formula & space group & system & theory & remark & result \\
\hline
Ga7SeN8 & Cm & middle pair & HSE12s & - & computed widest gap near the Fermi level 2.017 eV; computed gap between filled and empty levels 2.017 eV \\
LiCdPSe4 & #82 & - & MACE-MPA-0 (machine-learned potential) & - & volume 28.4 Å³/atom \\
Hf2Co3Ge & #194 & (10-10) slab, film thickness 4.3 Å & PBEsol & - & work function 4.03 eV \\
TiV2Sn & #131 & - & LDA & doubtful: it includes the strain energy of another functional's geometry & formation energy -0.13 eV/atom \\
NaO2Cl & #15 & - & HSE12 & - & computed band gap 4.98 eV \\
Y4CNSe2 & P2/m & neutral Se vacancy (site 2 of 2), 32-atom cell, from the pure elements & PBEsol & - & formation energy 3.91 eV \\
C15 TiCo2 & - & Ir replacing Co (IrCo), 1 out of 16 & SOGGA & - & substitution energy -0.33 eV \\
La3CoBi & #140 & Sn replacing Bi (SnBi), 1 out of 6 & HSE06 & - & density of states within about 0.4 eV of the Fermi level 0.477 states/eV per atom \\